In4Se3S, neutral Se vacancy (site 3 of 6) in a sheet, 32-atom cell | PBEsol (remark: doubtful) | electron affinity: 4.82 eV